{"formula": "orthorhombic V2MgO4", "sg": "Cmcm", "case": "ferromagnetic (010) planes stacked antiferromagnetically", "xc": "r²SCAN", "total magnetic moment per atom [Bohr magnetons per atom]": 0.0}
{"formula": "tetragonal PbTa3", "sg": "I-42m", "case": "-1.5% isotropic strain within the (110) plane", "xc": "r²SCAN", "average volume per atom [Å³/atom]": 20}
{"formula": "Zr2RuCo", "sg": "R-3m", "xc": "GGA-PBEsol", "remark": "not the ground state", "DOS near E_F (about ±0.4 eV) [states/eV per atom]": 0.763, "largest local magnetic moment (spin contribution) [Bohr magnetons]": 0.622}
{"formula": "monoclinic HgCd5S3Te3", "sg": "Cm", "case": "+1.6% isotropic strain within the (001) plane", "xc": "LAK", "CBM effective mass [m_e]": 0.11}